DFT results

second transition state in the aqueous oxidation of the Si-Ge bond of Si(GeH3)2(OH)-GeH3 (a cluster model of SiGe) by peracetic acid, 3 further explicit waters, etchant at 1 mol/L, multistep oxidation; at this point: Ge-O forms, Si-Ge breaks and O-O breaks | ωB97M-V/SMD//B3LYP-D4 | Wiberg bond order between the central Si and the leaving Ge: 0.77 | q_IAO(central Si): 0.86 e | IAO charge on the leaving Ge: 0.17 e
Ir(CH2CHCH2)* -> Ir(CH2CHCH)* + H* on IrSi(011) with Si termination, in the b < a < c setting | r2SCAN+rVV10//rev-vdW-DF2 (remark: the same calculation in rev-vdW-DF2 missed its lab check; the barrier may be too low, as DFT didn't follow the whole path) | activation barrier relative to the adsorbed reactant: 1.49 eV
HfSiO4 in non-crystalline form, one Ne atom, at the bottleneck of one simulation cell, within a ring of 3 Hf, 4 Si and 7 O, centered 1.46 Å from the nearest atom of the unperturbed glass, shortest contact Ne···O 2.32 Å | r2SCAN on r2SCAN+rVV10 geometries (remark: not checked against measurements; a learned potential made the glass; the top is approximate, as no saddle converged) | Ea for permeation (highest transition state on the easiest route through the glass vs. the free gas): 1.33 eV | migration barrier from the lowest-energy site to the highest saddle point on the most favorable path through the glass: 1.41 eV
α-cristobalite SiO2(101) with 4.9 Q³ silanols/nm², O atom (in C10H12HfLaO3; bonded to H and Hf; accepting an H bond from O) of the adsorbed product of the step Hf-O-H* + LaCp3 → Hf-O-La(C5H5)2* + CpH (earlier: HfCl4 binds at O-H and loses Cl as HCl, then H2O replaces the grafted group's Cl with OH, releasing HCl (three times)), surface coverage 0.61 nm⁻² | HSE06 ΔSCF on r2SCAN+rVV10 geometries (remark: its lab check passed, but had no case like this; the product may have lower forms) | EB(O 1s) (adsorbate-free surface E_vac = 0, calibrated to one experimental line): 537.64 eV | binding energy offset of the oxygen 1s photoemission peak from the substrate's own peak: -0.31 eV
reaction Ru(Me-amd)* + O* → Ru* + CH3NC(CH3)(O)NCH3* on Ru(10-15), Me-amd: N,N'-dimethylacetamidinate | harmonic transition-state theory on RPBE//rev-vdW-DF2 (remark: the saddle has no imaginary mode on a rigid slab; the saddle is only one stage's, and another may be higher; the barrier may be too low, as DFT didn't follow the whole path; DFT didn't follow the whole path) | log10(kf/s⁻¹) at 200 °C, per site at unit coverages: -16.6 | log10(kf/s⁻¹) at 300 °C, per site at unit coverages: -11.7 | log10(kf/s⁻¹) at 400 °C, per site at unit coverages: -8.2 | log10(k_rev/s⁻¹) at 300 °C, per site at unit coverages: 8.2
gas-phase reaction Ti(NH2)3(NMe2) → Ti(NH2)3 + NMe2 | a collision-limit estimate on PBE0-D3(BJ) (remark: not checked against measurements) | log10 of the upper limit to the high-pressure-limit rate constant (s⁻¹) at 200 °C: -13.5 | log10 of the upper limit to the high-pressure-limit rate constant (s⁻¹) at 300 °C: -7.8 | log10 of the upper limit to the high-pressure-limit rate constant (s⁻¹) at 400 °C: -3.8
Ge–Si hydrolysis (cluster: Ge(GeH3)2(OH)-SiH3, model for: SiGe, reagent and solvent: water), adduct-free direct route in pure H₂O, 3 explicit waters in addition to the reactants | PBE0-D3(BJ)/SMD//B3LYP-D4 (remark: this method missed its lab check) | G_rel of the reactant complex (RC) at 25 °C, with the infinitely separated reactants set to zero: 10.5 kJ/mol | transition-state free energy relative to infinitely separated reactants at 25 °C (Ge–O bond forms as Ge–Si bond breaks, with H transfer): 162.0 kJ/mol | Gibbs free energy of the product complex relative to the separated reactants at 25 °C: 13.0 kJ/mol
tetragonal (P42/nmc) phase of Hf0.5Zr0.5O2 doped with Ba on 3.12% of cation sites, with 1.56% of the O sites vacant for charge compensation, epitaxial constraint: polar phase (001), biaxial strain -2%, orientation of lowest energy for this phase, 1 SQS, Zr16Hf15BaO63 | PBEsol (remark: the same calculation in r2SCAN+rVV10 missed its lab check; the tetragonal cell is distorted, and is tetragonal only on average) | mean static k value at fixed strain: 32.5 | out-of-plane static permittivity at constant strain, with the four-fold axis perpendicular to the film: 26.8 | lowest eigenvalue of the clamped static dielectric tensor: 26.5 | second-largest principal static permittivity at constant strain: 31.7 | largest principal static dielectric constant at fixed strain: 39.3